First-principles data

| formula | symmetry | case | theory | remark | result |
|---|---|---|---|---|---|
| Al-doped rutile TiO2 with 2 Al replacing Ti and 1 O vacancy per 16 formula units | - | epitaxial (110) film at 50% of the coherent strain on IrO2, lowest in energy of the configurations tested, space group Cm, referred to ideal rutile axes, a ≤ b | PBEsol on r2SCAN+rVV10 geometries | this method missed its lab check; the rutile cell can't hold a distortion that may lower it; for one orientation of the dopants | optical relative permittivity parallel to a 6.32; electronic dielectric constant ε∞ along b 6.32; ε∞ (E ∥ c) 7.32 |
| TiAl3 | I4/mmm | interstitial C, under 1 bar each of CH4 and H2, if no compound forms | PBEsol on rescaled r2SCAN geometries | not checked against measurements; beyond the dilute limit, so only a formal value | log10 of the carbon solubility (atoms per host atom) at 800 °C -1.1 |